formula  space group  theory  compression modulus [GPa]
LaMn3Si2  C2/m  DFT-r2SCAN  80